DFT results

Zr3MnRh2 [Cmmm] by DFT (r2SCAN) → mean net atomic charge of Zr from Bader analysis 1.38 e, mean net atomic charge of Mn from Bader analysis -0.74 e, mean net atomic charge of Rh from Bader analysis -1.71 e
ZrW2Mn9 [R-3m] by DFT (r2SCAN) → Drude plasma frequency 1.49 eV, root mean square (RMS) electron velocity on the Fermi surface 1.10 ×10⁵ m/s, ρ_0λ product 26.9 ×10⁻¹⁶ Ω m², minimum plasma frequency 0.96 eV, largest principal plasma frequency 1.69 eV, ρλ along the most favorable axis 21.4 ×10⁻¹⁶ Ω m²
NiSb2Se4 [C2/m] by r²SCAN+rVV10 → m_h* along b 0.58 m₀, hole effective mass m_h* at 11° to the [101] axis 1.8 m₀, hole effective mass m_h* at 2° to the [10−1] axis 9.4 m₀
Rb4Y3InO8 [R-3m] by DFT (r2SCAN) → n-type DOS effective mass 0.38 m₀, effective density of states at the conduction band edge at 300 K 5.9e+18 cm⁻³, gap to the next-higher conduction band 0.76 eV, m_h* 2.8 m₀, valence-band density-of-states effective mass 7.0 m₀, effective density of states in the valence band at 300 K 4.7e+20 cm⁻³